First-principles data

Compound  Symmetry  Case  Method  Remark  Defect formation enthalpy ΔHf [eV]
Ti₃Mo₂Ni  No. 123  V_Ti[0] (8-fold site), vs. pure elements, 24 atoms/cell  DFT-PBEsol  -  4.0
In2PAs  Pmm2  neutral In-on-P antisite (site 2 of 3), 32-atom cell, from the pure elements  BEEF-vdW  doubtful: it includes the strain energy of another functional's geometry  2.6
SrLa₂P₂N₆  No. 2  V_La[0], vs. pure elements, 33 atoms/cell  DFT-HSE06  doubtful: it includes the strain energy of another functional's geometry  7.6
MoNi₈  No. 139  V_Ni[0] (next to 2 Mo and 10 Ni), Mo-rich environment, 27 atoms per supercell  DFT-r2SCAN  -  1.6
rhombohedral LaGaO₃  -  V_Ga[0], vs. pure elements, 30 atoms/cell  DFT-r2SCAN  -  9.5
Hf₆ZrCN₆  No. 160  V_Hf[0] (site 3 of 6), vs. pure elements, 42 atoms/cell  r2SCAN+SOC  doubtful: it includes the strain energy of another functional's geometry  2.0
ordered Mg₀.₄Zn₀.₆S₀.₄Te₀.₆  No. 8  V_Zn[0] (site 2 of 3), vs. pure elements, 30 atoms/cell  DFT (LDA)  doubtful: it includes the strain energy of another functional's geometry  2.4
NaBa4CuC2O10  I-42m  neutral Ba interstitial, 36-atom cell, from the pure elements  rev-vdW-DF2  doubtful: it includes the strain energy of another functional's geometry  2.0
ordered TiW₀.₅Mo₀.₅S₄  No. 25  V_S[0] (next to 2 Ti and 1 W), vs. pure elements, 24 atoms/cell  rVV10  -  2.0
RbAgSiF₆  No. 149  Heᵢ[0], vs. pure elements, 27 atoms/cell  DFT-HSE06  doubtful: it includes the strain energy of another functional's geometry  0.1
ordered Hf₀.₄Zr₀.₆N  No. 139  V_Hf[0], vs. pure elements, 50 atoms/cell  DFT-r2SCAN  -  1.6
ordered GaTe₀.₅Se₀.₂₅S₀.₂₅  -  V_Ga[0] (site 6 of 8) in a sheet, vs. pure elements, 32 atoms/cell  TM  doubtful: it includes the strain energy of another functional's geometry  2.0
AuAg₁₂Sn₃  No. 38  V_Ag[0] (site 2 of 7), vs. pure elements, 32 atoms/cell  DFT-PBEsol  -  0.5
As₂Te₅  No. 12  V_Te[0] (2-fold site), As-rich environment, 35 atoms per supercell  rVV10  -  0.8
Pd₁₄ZnAs  No. 38  Zn_Pd[0] (site 2 of 7), vs. pure elements, 32 atoms/cell  DFT-PBEsol  -  -1.4
Hf₄CuZn  No. 124  Hf_Cu[0], vs. pure elements, 24 atoms/cell  BLYP  doubtful: it includes the strain energy of another functional's geometry  1.5
Ga₄B₃P₇  No. 8  V_P[0] (site 6 of 7), vs. pure elements, 42 atoms/cell  rMS-RPBEl  doubtful: it includes the strain energy of another functional's geometry  2.6
In7P3As4  R3m  neutral In vacancy (site 4 of 7), 42-atom cell, from the pure elements  r2SCAN+D3(BJ)  doubtful: it includes the strain energy of another functional's geometry  4.1
SrAlNbO5  C2/c  neutral Sr interstitial, 32-atom cell, from the pure elements  DFT-r2SCAN  -  1.1
CaYZn4  Immm  neutral Y interstitial, 24-atom cell, from the pure elements  DFT-r2SCAN  -  2.2
KHfO₃  No. 12  V_K[0], vs. pure elements, 40 atoms/cell  r2SCAN+D3(BJ)  -  3.7
GaN  No. 136  V_Ga[0], Ga-rich environment, 32 atoms per supercell  SOGGA11  doubtful: it includes the strain energy of another functional's geometry  7.6
ZrMoN₂  No. 157  V_Mo[0] (6-fold site), vs. pure elements, 36 atoms/cell  DFT-HSE06  doubtful: it includes the strain energy of another functional's geometry  4.5
WVS₃Se  No. 156  Vac_V[0] (next to 3 S and 3 Se), vs. pure elements, 36 atoms/cell  rVV10  doubtful: the cells may differ in a second way, such as a distortion that only some of them made, so their differences needn't come from the stated change  3.5
Sc₆ZrSe₈  No. 139  V_Se[0] (5-fold site), vs. pure elements, 30 atoms/cell  DFT-HSE06  doubtful: it includes the strain energy of another functional's geometry  3.7
Mg₂Ta₂Ir₃  No. 166  Ta_Mg[0], vs. pure elements, 28 atoms/cell  DFT-HSE06  doubtful: it includes the strain energy of another functional's geometry  0.3
Sr₂PbGe₂  No. 65  Oᵢ[0], vs. pure elements, 30 atoms/cell  DFT-HSE06  doubtful: it includes the strain energy of another functional's geometry  -2.6
SnBiSe  No. 156  Bᵢ[0], vs. pure elements, 24 atoms/cell  DFT-r2SCAN  doubtful: it includes the strain energy of another functional's geometry  2.6
CoPt₉Cu₂  No. 123  V_Pt[0] (site 4 of 4), vs. pure elements, 48 atoms/cell  DFT-PBEsol  -  1.7
ordered Mg₀.₅Hg₀.₅S  No. 26  V_Mg[0], vs. pure elements, 32 atoms/cell  MACE-MPA-0 (machine-learned potential)  -  4.7
Mg2Zn3S4Se  Imm2  neutral Zn-on-S antisite (site 4 of 4), 30-atom cell, from the pure elements  DFT-PBEsol  -  5.0
Cd₆Se₅Te  No. 25  Te_Se[0] (site 2 of 3), vs. pure elements, 24 atoms/cell  DFT-HSE06  doubtful: it includes the strain energy of another functional's geometry  0.5